DFT results

HSE06 predicts that the (11-20) surface of KPbP [P63mc] (8.3 Å film) has an average distance from each atom to its closest neighbor of 2.807 Å, a slab thickness d between the centres of the outermost atoms of 6.919 Å and a shortest interatomic distance of 2.594 Å.

r2SCAN-L predicts that a neutral iron-on-vanadium antisite (site 2 of 3) in tetragonal V6MoFe [P4/mmm] (32-site supercell) has a mean density of states in a window of roughly ±0.4 eV centred on E_F of 0.986 states/eV per atom.

r2SCAN predicts that a (010)-oriented monoclinic Ga2AlNAs2 surface [Cm] (3.7 Å thick film) has a specific surface energy of 0.51 J m-2.

LDA predicts that a neutral O vacancy (site 1 of 2) in Ba6NO3F2 [C2/m] (36-atom cell, from the pure elements) (remark: doubtful: it includes the strain energy of another functional's geometry) has a formation energy of 6.86 eV.

GAM gives a (010)-oriented monoclinic K2Li2ThS4 surface [C2/m] (8.2 Å thick film) (remark: doubtful: it includes the strain energy of another functional's geometry) a specific surface energy of 0.64 J m-2.

r2SCAN gives rhenium on the bismuth site in tetragonal MgBi2O6 [P42/mnm] (on 1 of 8 sublattice sites) a theoretical highest occupied to lowest unoccupied eigenvalue gap of 0.000 eV.

HSE06 predicts that bismuth on the mercury site (next to 4 Te) in triclinic Hg2Zn5Se2Te5 [P1] (on 1 of 4 sublattice sites) has a theoretical maximum gap around the Fermi energy of 0.857 eV and a theoretical highest occupied to lowest unoccupied eigenvalue gap of 0.000 eV.

r2SCAN gives monoclinic Nb5PdSe8 [Pm] (two widely spaced dopants) an a of 10.11 Å, a lattice parameter b of 7.086 Å, a lattice parameter c of 10.06 Å and a d_min(Pd–Pd) of 4.277 Å.

r2SCAN+D3(BJ)-ATM gives a (001)-oriented monoclinic LiBeN surface [P21/c] (9.4 Å thick film) a specific surface energy of 2.90 J m-2.

PBEsol predicts that the (100) surface of BaMn2PAs [I4mm] (3.8 Å film) has a mean density of states in a window of roughly ±0.2 eV centred on E_F of 0.580 states/eV per atom, a spin polarisation of the electronic states near the Fermi level of -46.12 % and a largest local spin magnetic moment μ_spin of 2.943 Bohr magnetons.

BEEF-vdW predicts that a (100)-oriented tetragonal Cd3Zn2SeTe4 surface [I-4m2] (8.8 Å thick film) has an E_vac − E_CBM of 4.17 eV.

PBEsol gives a (10-10)-oriented hexagonal Mg3RuPd2Sn3 surface [P-62m] (6.6 Å thick film) a vacuum work function of 4.29 eV.

HSE12 gives the (010) surface of In2SnMoO8 [Cmmm] (10.4 Å film) an E_vac − E_CBM of 5.60 eV.

LDA gives a (110)-oriented tetragonal Sc5RuAl4 surface [P4/mmm] (7.0 Å thick film) (remark: doubtful: it includes the strain energy of another functional's geometry) a specific surface energy of 1.80 J m-2.

PET-OMat-S (machine-learned potential) predicts that orthorhombic ZrTaCo2Ni2 [Imm2] has a bulk modulus K of 190 GPa.

HISS gives YFe2BSi [I4mm] a theoretical energy band gap of 0.00 eV.